formula & symmetry & case & method & remark & result & experiment \\
\hline
Na2SbNbO6 & P4/mmm & - & MACE-MPA-0 (machine-learned potential) & - & C44 78.34 GPa; Poisson's ratio (Voigt–Reuss–Hill average) 0.245; v_L (polycrystal) 7.998 km s⁻¹; shear sound speed (polycrystalline) 4.647 km s⁻¹; Debye temperature Θ_D from the average sound velocity 658.9 K & - \\
Al₂GaSr₂Ge & Pmm2, #25 & - & DFT (PBEsol) & - & cell volume per atom 25.6 Å³ per atom & - \\
Sr2TiMnO6 & Fm-3m & - & PBE+U & - & cell volume per atom 11.8 Å³ per atom & - \\
Cd₃SbAs & Cmme, #67 & P = 1.5 GPa & DFT (PBEsol) & - & DOS within ~0.2 eV of E_F 0.280 states/eV per atom & - \\
CoNiZnSn & P4mm & -1.2% biaxial strain in the (001) plane & SCAN & - & DOS within ~0.2 eV of E_F 0.442 states/eV per atom; spin polarization near the Fermi level -15.98 %; max. atomic spin moment m_s 1.288 μB & - \\
TiS₂ & P-3m1, #164 & (0001) biaxial strain, ε = -3% & GFN1-xTB (tight binding) & doubtful: it relaxed to a cell whose proportions differ from the given one's by over 8%; without LO-TO splitting & highest phonon wavenumber at q = 0 (without LO–TO splitting) 332 cm⁻¹ & - \\
Bi₂SeTe₂ & - & sheet & DFT (PBE) & - & theoretical lowest direct band-gap energy E_dir 1.228 eV & - \\
L10 AlMn & - & - & DFT (PBE) & - & heat of formation -0.28 eV per atom & AlMn (phase not stated): formation enthalpy -43.4 kJ/mol, or -0.225 eV/atom \\
WS₃ & P4/nmm, #129 & - & DFT (PBEsol) & - & lowest ω_opt(Γ) (< 0 if imaginary) -89.91 cm⁻¹ & - \\
Cd₇S₆Se & R3m, #160 & - & DFT (PBE) & - & lattice parameter along the a axis 4.221 angstrom; c 72.43 angstrom; mass density 4.718 g/cm^3; average distance from each atom to its closest neighbor 2.575 angstrom; shortest Cd nearest-neighbour distance 2.563 angstrom; largest Cd–ligand distance in the first coordination shell 2.679 angstrom & - \\
Sn₄ZnMgO₁₀ & Amm2, #38 & - & DFT (PBE) & - & heat of formation -1.68 eV per atom & - \\
Ge₂SiN₄ & Pm, #6 & - & LAK & - & theoretical band gap 3.79 eV & - \\